Calculated properties

r2SCAN meta-GGA run on Ni8GaGe2 in C2/m, No. 12 finished: first-neighbor distance r(Ni–Ge) = 2.31 Å, first-neighbor distance r(Ni–Ga) = 2.43 Å
r2SCAN+rVV10 run on LiAg2SbSe4 in I-4 finished: calculated smallest direct gap = 0.59 eV, calculated band gap with SOC = 0.55 eV
r2SCAN+rVV10 run on CsLiCeBr6 in P-31c, No. 163 finished: energy offset between the first and second valence bands = 0.00 eV
r2SCAN+rVV10 run on AgIn5Te8 in P-42m finished: conduction-band density-of-states effective mass = 0.12 m_e, effective DOS N_c (T = 300 K) = 1e+18 cm⁻³, energy offset of the second conduction band from the first = 0.24 eV, effective mass of a hole (m*_h) = 0.90 m_e, m_h* (DOS) = 5.5 m_e, effective density of states in the valence band at 300 K = 3.2e+20 cm⁻³
r2SCAN shifted to the HSE06 gap run on CaYCuS3 in Pnma, No. 62 finished: refractive index for 589 nm light polarised parallel to the a-axis = 2.63, refractive index along the b axis at 589 nm = 2.64, index of refraction along c at a wavelength of 589 nm = 2.58
r2SCAN meta-GGA run on CaZn2Sn2 in C2/m finished: elastic stiffness constant C44 = 24.2 GPa, elastic stiffness constant C55 = 29.7 GPa, elastic stiffness constant C66 = 43.1 GPa, elastic stiffness constant C15 = 9.3 GPa, elastic stiffness constant C25 = -5.6 GPa, elastic stiffness constant C35 = -8.3 GPa
r2SCAN meta-GGA run on Co2Ni in Pnma, No. 62 finished: logarithmic derivative of the magnetic moment with respect to volume = 0.52, hydrostatic bulk modulus = 215 GPa
r2SCAN+rVV10 run on C10H2N4O8Pb3 in C2/c finished: E above hull = 138 meV atom⁻¹, atomization energy per atom = 5.59 eV atom⁻¹, mass per unit volume = 4.43 g/cm^3, formation enthalpy with spin-orbit coupling = -0.632 eV atom⁻¹
r2SCAN meta-GGA run on LaPt2Ag2 in I4/mmm, No. 139 finished: shortest Pt–Pt distance = 2.62 Å, first-neighbor distance r(Pt–Ag) = 2.79 Å, first-neighbor distance r(La–Pt) = 3.12 Å
r2SCAN meta-GGA run on Ca4Pt2Zn3 in C2/m, No. 12 finished: calcium 3d density of states at the Fermi energy per eV per calcium atom = 0.46, platinum 5d density of states at the Fermi energy per eV per platinum atom = 0.12, zinc 3d density of states at the Fermi energy per eV per zinc atom = 0.006
r2SCAN meta-GGA run on SrNi2GeP in I4mm, No. 107 finished: formation enthalpy = -0.7 eV atom⁻¹
r2SCAN meta-GGA run on LiTl2PdF6 in I4/mmm, No. 139 finished: first-neighbor distance r(Pd–F) = 1.97 Å, first-neighbor distance r(Li–F) = 2.00 Å, first-neighbor distance r(Tl–F) = 2.93 Å